DFT results

Task: estimate the HSE06 result for a sulfur antisite on the silicon site in olivine-type Mg₂SiS₄ (space group Pnma, no. 62).
Answer: (2+/0) transition level above the valence band 1.38 eV, (2+/0) transition level below the conduction band 2.65 eV, acceptor ionization energy (0/1−) 2.41 eV, (0/1−) acceptor level below the conduction band 1.62 eV, (1−/2−) double acceptor level above the valence band 2.45 eV and (1−/2−) double acceptor level below the conduction band 1.57 eV

Q: What does r2SCAN with HSE06 band edges give for Y on Sr's site in beta-SrCN2 (space group R-3m) (in the growth that favours it most)?
A: The defect formation energy E^f for a mid-gap Fermi level is 0.03 eV.

Q: What does HSE06 give for the lithium-carbon pair (Li_Ga–C_O) in β-Ga₂O₃ (space group C2/m, no. 12) (remark: C_O–Li_Ga(0) has rearranged away from the named sites)?
A: The binding energy of the complex (neutral pair from neutral constituents, positive means attraction) is 3.76 eV.

Task: estimate the r2SCAN+rVV10 with HSE06 band edges result for boron on the silicon site in S2 Si1 (space group P2₁/c, no. 14).
Answer: acceptor ionization energy (0/1−) 1.48 eV and (0/1−) acceptor level below the conduction band 2.60 eV

Task: estimate the HSE06 result for ordered Mg₀.₅Hg₀.₅S(313̄) surface (space group Cm, no. 8) (terminated by MgHgS₂ over MgHgS₂, from the bulk band edges).
Answer: electron affinity χ 4.41 eV

Task: estimate the r2SCAN with HSE06 band edges result for a cesium vacancy in cubic perovskite CsCaF₃ (space group Pm3̄m, no. 221) (remark: further charges may be stable).
Answer: number of singly occupied orbitals in the 0 charge state 1 and number of singly occupied orbitals in the -1 charge state 0.00

Task: estimate the r2SCAN result for aluminum dissolved at low concentration in Rh1 Sm1 Sn1 (space group P6̄2m, no. 189) (remark: it replaces Sn).
Answer: heat of solution ΔH_sol at the solubility limit 0.54 eV and volume change -5.3 Å³ per solute atom

Q: What does r2SCAN+rVV10 with HSE06 band edges give for nitrogen on the antimony site in Rb1 Sb2 (space group C2/m, no. 12) (site 4i at 0.1 0 0.61, in the growth that favours it most) (remark: further charges may be stable)?
A: The defect formation energy E^f for a mid-gap Fermi level is 2.97 eV.

Q: What does r2SCAN+rVV10 give for Al1 H4 K1 O14 P4(010) surface (space group P1̄, no. 2) (terminated by a half layer of KH₂ over O, from the bulk band edges)?
A: The ionization potential (IP) is 6.82 eV.

Q: What does r2SCAN+U give for Ba1 F6 Mn2(101̄1) surface (space group P3̄1m, no. 162) (terminated by F over F and Mn)?
A: The surface energy γ is 0.43 J/m^2.

Task: estimate the r2SCAN with HSE06 band edges result for strontium on the silver site in Ag1 O3 Ta1 (space group R3̄c, no. 167) (in equilibrium with the phases into which the crystal would decompose) (remark: further charges may be stable).
Answer: defect formation energy E^f for a mid-gap Fermi level 0.59 eV

Q: What does r2SCAN+rVV10 give for ruthenium dissolved at low concentration in ordered InSb₀.₇₅As₀.₂₅ (space group P4̄3m, no. 215) (remark: it replaces In)?
A: The heat of solution ΔH_sol at the solubility limit is 2.37 eV, the volume change is -19.6 Å³ per solute atom and the solute magnetic moment is 0.3 Bohr magnetons.